tetragonal Sn3AuRh4Sr2 (space group P-4m2, No. 115) by DFT (r2SCAN) → electron occupation of the 5p subshell per tin atom 2.8, occupied Sn 5p band center relative to the Fermi level -3.05 eV
orthorhombic CrGdON (space group Pca21, No. 29) by DFT (r2SCAN) → electron occupation of the 5d subshell per gadolinium atom 1.4, centre of gravity of the occupied Gd 5d states with respect to the top of the valence band -3.96 eV, electron occupation of the 4f subshell per gadolinium atom 7.1, centre of gravity of the occupied Gd 4f states with respect to the top of the valence band -4.69 eV, electron occupation of the 3d subshell per chromium atom 4.5, centre of gravity of the occupied Cr 3d states with respect to the top of the valence band -2.02 eV
monoclinic Al3Ga2Ag8 (space group C2/m, No. 12) by DFT (r2SCAN) → electron occupation of the 4d subshell per silver atom 9.8, occupied Ag 4d band center relative to the Fermi level -5.32 eV, electron occupation of the 4s subshell per gallium atom 1.3, occupied Ga 4s band center relative to the Fermi level -6.89 eV, electron occupation of the 4p subshell per gallium atom 2.6, occupied Ga 4p band center relative to the Fermi level -3.46 eV
La3Ag3Zn8 (space group Immm) by DFT (r2SCAN) → electron occupation of the 3d subshell per zinc atom 10, occupied Zn 3d band center relative to the Fermi level -7.43 eV